Calculated properties

r2SCAN+rVV10 gives ZrCp(NMe2)3 adsorbed on bare β-Si3N4(0001) (coverage 0.67 per nm², intact) (remark: partly dissociated, with a bond stretched by over 18%; the surface is metastable, as it has a lower form) a shortest bond from adsorbate Zr to surface N of 2.31 Å, a shortest bond from adsorbate N to surface Si of 1.78 Å, a largest change in Zr-C bond length on adsorption of 1.960 Å, a largest change in Zr-N bond length on adsorption of 0.378 Å and a largest change in C-C bond length on adsorption of 0.058 Å.